At the MN15-L level, C2N2Te3 (Pnma) shows a calculated electronic band gap of 1.94 eV. At the PBE0 level, SiSn (P-3m1) (remark: doubtful) shows a calculated electronic band gap of 1.53 eV. According to PBEsol+DMFT, Ni3Fe2V (P4/mmm) ((001) plane strained biaxially by +2.4%) has a calculated electronic band gap of 0.00 eV. According to HSE06 hybrid DFT, Ga4ZnAu3Sr2 (P-4m2) has a calculated electronic band gap of 0.00 eV. At the r2SCAN+D3(BJ) level, SrIn2O4 (C2/m) shows a calculated electronic band gap of 1.32 eV. Experiment gives SrIn2O4 (tunnel structure, Pnma) a band gap of 3.6 eV. At the HSE12 level, Al5Ag2Ti (I4/mmm) (constrained to the TiCo2Al5 lattice) shows a calculated electronic band gap of 0.00 eV. According to HSE06+D3(BJ), SbOBr2I (C2/m) has a calculated electronic band gap of 0.00 eV. According to r2SCAN meta-GGA, Pb6Mg2TeSSe6 (I4mm) has a calculated electronic band gap of 0.51 eV.